DFT results

| Crystal | Theory | Result |
|---|---|---|
| Σ7(0001) twist GB in ruthenium containing substitutional sulfur at the compressed site | PET-MAD (a learned potential) | E_seg per defect -1.22 eV; grain-boundary free volume 0.390 angstrom |
| second structural variant of the Σ3(111) Cu boundary with one C atom in interstitial position 1 per 6-fold supercell | LDA (Quantum ESPRESSO, on a learned potential's structure) | E_seg per defect -0.265 eV; specific grain-boundary energy -0.0379 J/m² |
| a Σ11(332) grain boundary in Ir with C in hole 1 | PET-MAD (a learned potential) | E_seg per defect -1.04 eV; specific grain-boundary energy 0.766 J/m²; grain-boundary free volume 0.413 angstrom |
| vacancy-containing Σ19(116) copper grain boundary (spacious atomic site vacant) | r²SCAN | E_seg per defect -0.177 eV; specific grain-boundary energy 1.21 J/m²; grain-boundary free volume 0.541 angstrom |